Computed values

compound, space group, system, theory, remark, result, measured
ordered In0.625Ga0.375Te, I4/mmm, "point defect Vac_Te[0] (next to 1 Ga and 5 In), 32-atom cell", HSE06, -, electronic density of states near the Fermi level (within about 0.4 eV) 0.358 states/eV per atom, -
Mg11AuZn2Ga2, P1, close pair, HSE06, doubtful: it includes the strain energy of another functional's geometry, defect pairing energy (negative when pairing is favourable) -0.195 eV, -
RbK2I3, Immm, "(010) surface, 10.7 Å film", r2SCAN+rVV10+SOC, doubtful: it includes the strain energy of another functional's geometry, surface formation energy 0.15 J/m², -
HfZrPtSe6, Cm, -, rVV10, -, G_H 19.96 GPa; Hill Young's modulus E_H 50.62 GPa; Poisson's ratio (Voigt–Reuss–Hill average) 0.268, -
HgZn3S3Te, P3m1, "P substituting for S (next to 3 Hg and 1 Zn), 1 in 12", r2SCAN+D3(BJ), -, energy of substitution 1.29 eV, -
Ni6Co5Pt, Pm, -, EAM (force field), -, bulk elastic modulus 183 GPa, -
Hf4TeSe3, C2, -, optB88-vdW, -, theoretical bandgap 0.00 eV, -
TiAl, I41/amd, "(001) surface, 8.7 Å film", PBEsol, -, theoretical bandgap 0.00 eV, "bulk TiAl (phase not stated): band gap 0 eV (metallic, no gap)"
SiTeI, C2/m, "point defect Se_Te, 5.56% Se", optPBE-vdW, -, theoretical widest DOS gap near the Fermi level E_F 0.906 eV; theoretical E_gap (HOMO-LUMO) 0.906 eV, -
Y3Sc5N8, Pm, "point defect Vac_Sc[0] (site 1 of 5), 32-atom cell, from the pure elements", r2SCAN, -, formation enthalpy 10.47 eV, -
HfNb4N5, I4/m, "(100) surface, 10.5 Å film", SevenNet-l3i5 (machine-learned potential), -, surface formation energy 1.40 J/m², -
Ta3Sn, Pm-3n, "point defect Be_Sn, 25% Be", r2SCAN, "doubtful: the average over energy may be far from the value at the Fermi level itself, and can even change the other way", electronic density of states near the Fermi level (within about 0.4 eV) 0.962 states/eV per atom, -